{"compound": "a-GaZnO (Ga:Zn = 5:1)", "system": "Ga atom (bonded to 4 O; 2.85 Å from the defect) at an O vacancy (charge 0; the missing O was bonded to 3 Ga; nearest metals Ga at 1.6 Å, Ga at 1.6 Å, Ga at 2.9 Å, Zn at 3.7 Å and Ga at 3.7 Å)", "method": "HSE06 on r2SCAN geometries", "remark": "such values missed their lab check; a learned potential made the glass", "⁷¹Ga quadrupolar coupling constant C_Q [MHz]": 28.5}
{"compound": "a-InGaO (In:Ga = 1:2)", "system": "Ga atom (bonded to 4 O at 1.85 to 1.88 Å) (the higher in coupling of 2 such), defect-free quenched configuration #3", "method": "LAK on r2SCAN geometries", "remark": "such values missed their lab check; a learned potential made the glass", "⁷¹Ga quadrupolar coupling constant C_Q [MHz]": 16.5}
{"compound": "amorphous In-Ga-Zn-O (In:Ga:Zn = 3:2:1)", "system": "Ga atom (neighbours O at 1.87, 1.89 and 1.92 Å; H at 1.68 and 1.79 Å; nearest metal Ga at 3.15 Å; 1.59 Å from the defect) at an O vacancy holding two H (charge 0; as two H on metals; the missing O was bonded to 2 In and 2 Ga; nearest metals Ga at 1.6 Å, Ga at 1.9 Å, In at 2.9 Å, In at 3.4 Å and In at 3.5 Å)", "method": "LAK on r2SCAN geometries", "remark": "such values missed their lab check; a learned potential made the glass; includes a lasting rearrangement of the glass", "⁷¹Ga quadrupolar coupling constant C_Q [MHz]": -9.1, "η_Q": 0.64}
{"compound": "a-InGaO (In:Ga = 2:1)", "system": "Ga atom (bonded to 6 O; to 5 O without the defect; 2.58 Å from the defect) at an O vacancy holding two H (charge +2; as one H on metal and a hydroxyl; the missing O was bonded to 2 In and 1 Ga; nearest metals Ga at 1.9 Å, In at 2.2 Å, In at 2.2 Å, In at 3.4 Å and In at 3.7 Å)", "method": "LAK on r2SCAN geometries", "remark": "such values missed their lab check; a learned potential made the glass", "⁷¹Ga quadrupolar coupling constant C_Q [MHz]": 24.9}
{"compound": "a-InGaO (In:Ga = 1:5)", "system": "Ga atom (bonded to 4 O; 3.87 Å from the defect) at an O vacancy (charge 0; the missing O was bonded to 1 In and 2 Ga; nearest metals Ga at 1.4 Å, In at 1.7 Å, Ga at 2.6 Å, Ga at 3.5 Å and Ga at 3.5 Å)", "method": "DFT (r2SCAN)", "remark": "such values missed their lab check; a learned potential made the glass; includes a lasting rearrangement of the glass", "⁷¹Ga quadrupolar coupling constant C_Q [MHz]": -14.7, "η_Q": 0.49}
{"compound": "a-GaZnO (Ga:Zn = 2:1)", "system": "Ga atom (neighbours O at 1.86, 1.88, 1.92, 2.01, 2.12 and 2.17 Å; nearest metal Ga at 2.93 Å; 3.55 Å from the defect) at interstitial H (charge +1; as a hydroxyl; nearest metals Ga at 2.4 Å, Ga at 2.5 Å, Zn at 2.5 Å, Ga at 2.6 Å and Ga at 3.4 Å)", "method": "HSE06 on r2SCAN geometries", "remark": "such values missed their lab check; a learned potential made the glass; includes a lasting rearrangement of the glass", "⁷¹Ga quadrupolar coupling constant C_Q [MHz]": 29.5, "η_Q": 0.62}
{"compound": "a-GaZnO (Ga:Zn = 1:5)", "system": "Ga atom (bonded to 4 O; 3.21 Å from the defect) at an O vacancy holding one H (charge -1; as H on metal; the missing O was bonded to 4 Zn; nearest metals Zn at 1.6 Å, Zn at 1.8 Å, Zn at 2.1 Å, Zn at 2.3 Å and Zn at 3.1 Å)", "method": "HSE06 on r2SCAN geometries", "remark": "such values missed their lab check; a learned potential made the glass; it may ionize in a larger cell; metals trap two of the electrons, and in HSE06 such forms are almost never as stable as charge +1; the sign means little, as η is near 1", "⁷¹Ga quadrupolar coupling constant C_Q [MHz]": 11.4}
{"compound": "amorphous In-Ga-Zn-O (In:Ga:Zn = 1:2:1)", "system": "Ga atom (bonded to 4 O; 2.00 Å from the defect) at an O vacancy (charge +2; the missing O was bonded to 1 In and 2 Ga; nearest metals Ga at 2.0 Å, In at 2.4 Å, Ga at 3.0 Å, Ga at 3.1 Å and Ga at 3.2 Å)", "method": "HSE06 on r2SCAN geometries", "remark": "such values missed their lab check; a learned potential made the glass", "⁷¹Ga quadrupolar coupling constant C_Q [MHz]": -20.4}